At the DFT (r2SCAN) level, an In atom (neighbours O at 1.99, 2.02, 2.07 and 2.23 Å; nearest metal Zn at 2.97 Å; 2.47 Å from the defect) at an O vacancy (charge +2; the missing O was bonded to 1 In, 1 Ga and 1 Zn; nearest metals Ga at 2.1 Å, Zn at 2.1 Å, In at 2.5 Å, Ga at 3.0 Å and Zn at 3.4 Å) in InGaZnO₄ (amorphous) (remark: not checked against measurements; a learned potential made the glass; without the cell's charged background, about 0.2 eV higher per unit of positive charge; with the core hole its sign may differ) shows an initial-state contribution to the In 1s binding energy shift from the average over In atoms in the defect-free film of 0.30 eV and an initial-state chemical shift of the In 1s XPS binding energy from the same atom's defect-free value of 0.71 eV.